Simulation summary

Boltzmann transport at a constant relaxation time (r2SCAN's bands fitted to HSE06's, with spin-orbit coupling) gives Na2ZnPtO4 (space group P2/c) (temperature: 600, bands: hse06, doping: 19) a Seebeck coefficient at 600 K and an electron concentration of 10¹⁹ cm⁻³ in the constant relaxation time approximation of -499 μV K⁻¹, a conductivity effective mass m*<sub>c</sub> for 10¹⁹ cm⁻³ n-type doping at 600 K of 1.74 mₑ, an n-type complexity factor N<sub>v</sub>*K* at 600 K and n = 10¹⁹ cm⁻³ of 1.7, a maximum n-type power factor at 600 K (τ = 10 fs) of 21.7 μW/(cm K²), a best-axis power factor S²σ at optimal electron doping at 600 K for a relaxation time of 10 fs of 37.1 μW/(cm K²) and a peak σS² along the most favorable axis relative to σS² along the least favorable axis at equal n-type doping (600 K) of 4.0.

Boltzmann transport at a constant relaxation time (r2SCAN's bands fitted to HSE06's, with spin-orbit coupling) gives SiTeS (space group P2<sub>1</sub>/c, monoclinic) (temperature: 600, bands: hse06, doping: 19) a Seebeck coefficient at 600 K and an electron concentration of 10¹⁹ cm⁻³ in the constant relaxation time approximation of -459 μV K⁻¹, a conductivity effective mass m*<sub>c</sub> for 10¹⁹ cm⁻³ n-type doping at 600 K of 0.91 mₑ, an n-type complexity factor N<sub>v</sub>*K* at 600 K and n = 10¹⁹ cm⁻³ of 2.7, a maximum n-type power factor at 600 K (τ = 10 fs) of 25.9 μW/(cm K²), a best-axis power factor S²σ at optimal electron doping at 600 K for a relaxation time of 10 fs of 39.1 μW/(cm K²) and a peak σS² along the most favorable axis relative to σS² along the least favorable axis at equal n-type doping (600 K) of 17.7.

Boltzmann transport at a constant relaxation time (r2SCAN's bands fitted to HSE06's, with spin-orbit coupling) gives alpha-As<sub>2</sub>Te<sub>3</sub> (temperature: 600, bands: hse06, doping: 19) a Seebeck coefficient at 600 K and an electron concentration of 10¹⁹ cm⁻³ in the constant relaxation time approximation of -305 μV K⁻¹, a conductivity effective mass m*<sub>c</sub> for 10¹⁹ cm⁻³ n-type doping at 600 K of 0.20 mₑ, an n-type complexity factor N<sub>v</sub>*K* at 600 K and n = 10¹⁹ cm⁻³ of 4.3, a maximum n-type power factor at 600 K (τ = 10 fs) of 27.5 μW/(cm K²), a best-axis power factor S²σ at optimal electron doping at 600 K for a relaxation time of 10 fs of 37.5 μW/(cm K²) and a peak σS² along the most favorable axis relative to σS² along the least favorable axis at equal n-type doping (600 K) of 2.7.

Boltzmann transport at a constant relaxation time (r2SCAN's bands fitted to HSE06's, without spin-orbit coupling) predicts that BiGa2S4 (space group P4/nnc) (temperature: 600, bands: hse06, doping: 19) has a Seebeck coefficient at 600 K and an electron concentration of 10¹⁹ cm⁻³ in the constant relaxation time approximation of -572 μV K⁻¹, a conductivity effective mass m*<sub>c</sub> for 10¹⁹ cm⁻³ n-type doping at 600 K of 3.57 mₑ, an n-type complexity factor N<sub>v</sub>*K* at 600 K and n = 10¹⁹ cm⁻³ of 1.3, a maximum n-type power factor at 600 K (τ = 10 fs) of 21.5 μW/(cm K²), a best-axis power factor S²σ at optimal electron doping at 600 K for a relaxation time of 10 fs of 29.6 μW/(cm K²) and a peak σS² along the most favorable axis relative to σS² along the least favorable axis at equal n-type doping (600 K) of 1.7.

Boltzmann transport at a constant relaxation time (r2SCAN's bands fitted to HSE06's, with spin-orbit coupling) predicts that AlS (space group P6<sub>3</sub>/mmc, hexagonal) (temperature: 600, bands: hse06, doping: 19) has a Seebeck coefficient at 600 K and an electron concentration of 10¹⁹ cm⁻³ in the constant relaxation time approximation of -418 μV K⁻¹, a conductivity effective mass m*<sub>c</sub> for 10¹⁹ cm⁻³ n-type doping at 600 K of 0.54 mₑ, an n-type complexity factor N<sub>v</sub>*K* at 600 K and n = 10¹⁹ cm⁻³ of 3.7, a maximum n-type power factor at 600 K (τ = 10 fs) of 36.7 μW/(cm K²), a best-axis power factor S²σ at optimal electron doping at 600 K for a relaxation time of 10 fs of 41.9 μW/(cm K²) and a peak σS² along the most favorable axis relative to σS² along the least favorable axis at equal n-type doping (600 K) of 1.7.

Boltzmann transport at a constant relaxation time (r2SCAN's bands fitted to HSE06's, with spin-orbit coupling) gives Cu<sub>3</sub>TaTe<sub>2</sub>Se<sub>2</sub> (space group Cmm2, orthorhombic) (temperature: 600, bands: hse06, doping: 19) a Seebeck coefficient at 600 K and an electron concentration of 10¹⁹ cm⁻³ in the constant relaxation time approximation of -497 μV K⁻¹, a conductivity effective mass m*<sub>c</sub> for 10¹⁹ cm⁻³ n-type doping at 600 K of 1.33 mₑ, an n-type complexity factor N<sub>v</sub>*K* at 600 K and n = 10¹⁹ cm⁻³ of 2.4, a maximum n-type power factor at 600 K (τ = 10 fs) of 29.6 μW/(cm K²), a best-axis power factor S²σ at optimal electron doping at 600 K for a relaxation time of 10 fs of 30.4 μW/(cm K²) and a peak σS² along the most favorable axis relative to σS² along the least favorable axis at equal n-type doping (600 K) of 1.0.

Boltzmann transport at a constant relaxation time (r2SCAN's bands fitted to HSE06's, with spin-orbit coupling) gives BiS2 (space group C2/m) (temperature: 600, bands: hse06, doping: 19) a Seebeck coefficient at 600 K and an electron concentration of 10¹⁹ cm⁻³ in the constant relaxation time approximation of -360 μV K⁻¹, a conductivity effective mass m*<sub>c</sub> for 10¹⁹ cm⁻³ n-type doping at 600 K of 0.57 mₑ, an n-type complexity factor N<sub>v</sub>*K* at 600 K and n = 10¹⁹ cm⁻³ of 1.7, a maximum n-type power factor at 600 K (τ = 10 fs) of 20.9 μW/(cm K²), a best-axis power factor S²σ at optimal electron doping at 600 K for a relaxation time of 10 fs of 35.3 μW/(cm K²) and a peak σS² along the most favorable axis relative to σS² along the least favorable axis at equal n-type doping (600 K) of 5.2.

Boltzmann transport at a constant relaxation time (r2SCAN's bands fitted to HSE06's, with spin-orbit coupling) gives Sr<sub>3</sub>P<sub>14</sub> (space group P2<sub>1</sub>/c, monoclinic) (temperature: 600, bands: hse06, doping: 19) a Seebeck coefficient at 600 K and an electron concentration of 10¹⁹ cm⁻³ in the constant relaxation time approximation of -506 μV K⁻¹, a conductivity effective mass m*<sub>c</sub> for 10¹⁹ cm⁻³ n-type doping at 600 K of 1.18 mₑ, an n-type complexity factor N<sub>v</sub>*K* at 600 K and n = 10¹⁹ cm⁻³ of 3.2, a maximum n-type power factor at 600 K (τ = 10 fs) of 33.0 μW/(cm K²), a best-axis power factor S²σ at optimal electron doping at 600 K for a relaxation time of 10 fs of 63.1 μW/(cm K²) and a peak σS² along the most favorable axis relative to σS² along the least favorable axis at equal n-type doping (600 K) of 5.2.

a constant relaxation time in r2SCAN with spin-orbit coupling predicts that β-FeSi<sub>2</sub> (temperature: 600, doping: 19) has a Seebeck coefficient at 600 K and an electron concentration of 10¹⁹ cm⁻³ in the constant relaxation time approximation of -620 μV K⁻¹ and a CRTA Seebeck coefficient α at n<sub>h</sub> = 10¹⁹ cm⁻³ and T = 600 K of 431 μV K⁻¹.

Boltzmann transport at a constant relaxation time (r2SCAN's bands fitted to HSE06's, with spin-orbit coupling) gives Na<sub>2</sub>PdO<sub>2</sub> (space group Immm, orthorhombic) (temperature: 600, bands: hse06, doping: 19) a Seebeck coefficient at 600 K and an electron concentration of 10¹⁹ cm⁻³ in the constant relaxation time approximation of -477 μV K⁻¹, a conductivity effective mass m*<sub>c</sub> for 10¹⁹ cm⁻³ n-type doping at 600 K of 1.09 mₑ, an n-type complexity factor N<sub>v</sub>*K* at 600 K and n = 10¹⁹ cm⁻³ of 2.6, a maximum n-type power factor at 600 K (τ = 10 fs) of 32.4 μW/(cm K²), a best-axis power factor S²σ at optimal electron doping at 600 K for a relaxation time of 10 fs of 67.0 μW/(cm K²) and a peak σS² along the most favorable axis relative to σS² along the least favorable axis at equal n-type doping (600 K) of 9.1.

Boltzmann transport at a constant relaxation time (r2SCAN's bands fitted to HSE06's, with spin-orbit coupling) gives BaCu<sub>2</sub>GeS<sub>4</sub> (space group P3<sub>1</sub>21, trigonal) (temperature: 600, bands: hse06, doping: 19) a Seebeck coefficient at 600 K and an electron concentration of 10¹⁹ cm⁻³ in the constant relaxation time approximation of -355 μV K⁻¹, a conductivity effective mass m*<sub>c</sub> for 10¹⁹ cm⁻³ n-type doping at 600 K of 0.52 mₑ, an n-type complexity factor N<sub>v</sub>*K* at 600 K and n = 10¹⁹ cm⁻³ of 1.9, a maximum n-type power factor at 600 K (τ = 10 fs) of 17.2 μW/(cm K²), a best-axis power factor S²σ at optimal electron doping at 600 K for a relaxation time of 10 fs of 17.7 μW/(cm K²) and a peak σS² along the most favorable axis relative to σS² along the least favorable axis at equal n-type doping (600 K) of 1.1.

Boltzmann transport at a constant relaxation time (r2SCAN's bands fitted to HSE06's, with spin-orbit coupling) predicts that SrCu2GeSe4 (space group Ama2) (temperature: 600, bands: hse06, doping: 19) has a Seebeck coefficient at 600 K and an electron concentration of 10¹⁹ cm⁻³ in the constant relaxation time approximation of -386 μV K⁻¹, a conductivity effective mass m*<sub>c</sub> for 10¹⁹ cm⁻³ n-type doping at 600 K of 0.62 mₑ, an n-type complexity factor N<sub>v</sub>*K* at 600 K and n = 10¹⁹ cm⁻³ of 2.1, a maximum n-type power factor at 600 K (τ = 10 fs) of 19.4 μW/(cm K²), a best-axis power factor S²σ at optimal electron doping at 600 K for a relaxation time of 10 fs of 26.9 μW/(cm K²) and a peak σS² along the most favorable axis relative to σS² along the least favorable axis at equal n-type doping (600 K) of 3.1.

Boltzmann transport at a constant relaxation time (r2SCAN's bands fitted to HSE06's, with spin-orbit coupling) predicts that AgMgGaTe<sub>3</sub> (space group Cm, monoclinic) (temperature: 600, bands: hse06, doping: 19) has a Seebeck coefficient at 600 K and an electron concentration of 10¹⁹ cm⁻³ in the constant relaxation time approximation of -305 μV K⁻¹, a conductivity effective mass m*<sub>c</sub> for 10¹⁹ cm⁻³ n-type doping at 600 K of 0.26 mₑ, an n-type complexity factor N<sub>v</sub>*K* at 600 K and n = 10¹⁹ cm⁻³ of 2.9, a maximum n-type power factor at 600 K (τ = 10 fs) of 22.5 μW/(cm K²), a best-axis power factor S²σ at optimal electron doping at 600 K for a relaxation time of 10 fs of 66.0 μW/(cm K²) and a peak σS² along the most favorable axis relative to σS² along the least favorable axis at equal n-type doping (600 K) of 63.4.

Boltzmann transport at a constant relaxation time (r2SCAN's bands fitted to HSE06's, with spin-orbit coupling) gives InTe (space group P6<sub>3</sub>/mmc, hexagonal) (temperature: 600, bands: hse06, doping: 19) a Seebeck coefficient at 600 K and an electron concentration of 10¹⁹ cm⁻³ in the constant relaxation time approximation of -323 μV K⁻¹, a conductivity effective mass m*<sub>c</sub> for 10¹⁹ cm⁻³ n-type doping at 600 K of 0.29 mₑ, an n-type complexity factor N<sub>v</sub>*K* at 600 K and n = 10¹⁹ cm⁻³ of 3.1, a maximum n-type power factor at 600 K (τ = 10 fs) of 20.2 μW/(cm K²), a best-axis power factor S²σ at optimal electron doping at 600 K for a relaxation time of 10 fs of 26.0 μW/(cm K²) and a peak σS² along the most favorable axis relative to σS² along the least favorable axis at equal n-type doping (600 K) of 1.5.

Boltzmann transport at a constant relaxation time (r2SCAN's bands fitted to HSE06's, with spin-orbit coupling) gives Na<sub>3</sub>BP<sub>2</sub> (space group P2<sub>1</sub>/c, monoclinic) (temperature: 600, bands: hse06, doping: 19) a Seebeck coefficient at 600 K and an electron concentration of 10¹⁹ cm⁻³ in the constant relaxation time approximation of -447 μV K⁻¹, a conductivity effective mass m*<sub>c</sub> for 10¹⁹ cm⁻³ n-type doping at 600 K of 1.31 mₑ, an n-type complexity factor N<sub>v</sub>*K* at 600 K and n = 10¹⁹ cm⁻³ of 1.4, a maximum n-type power factor at 600 K (τ = 10 fs) of 16.2 μW/(cm K²), a best-axis power factor S²σ at optimal electron doping at 600 K for a relaxation time of 10 fs of 20.9 μW/(cm K²) and a peak σS² along the most favorable axis relative to σS² along the least favorable axis at equal n-type doping (600 K) of 1.6.